When a (10-10)-oriented film of Cu$_{7}$Zn$_{2}$ (about 12 Å thick, with Ag for the outermost Cu) is calculated with r2SCAN, the density of states within about 0.2 eV of the Fermi level is 0.338 states/eV per atom.

When the BaSc$_{2}$As$_{2}$(101) surface [I4/mmm, tetragonal] (4.2 Å film) is calculated with r2SCAN, the density of states within about 0.2 eV of the Fermi level is 1.476 states/eV per atom.